Simulation summary

Li2AuGa (#216) by PBEsol → mean density of states in a window of roughly ±0.2 eV centred on EF 0.295 states/eV per atom, average band velocity magnitude at EF 10.42 10⁵ m/s
BaCd2S3 (#65) by AM05 → min. optical phonon freq. at Γ (imag. as negative) -35.32 1/cm
α-elemental boron, (10-10) biaxial strain, ε = -1.6% by PBEsol → hole effective mass (harmonic mean over directions) 0.273 m₀, ΔE vs. the undeformed cell 6.806 meV/atom, ⟨σ∥⟩ (tension positive) -9.669 GPa; vs experiment: unstrained B (β-rhombohedral, R-3m): hole mass 1.8 m_e
Pb3ZrTi2O9 (#25), (010) biaxial strain, ε = -3% by PBEsol → volume per atom 13 Å³ per atom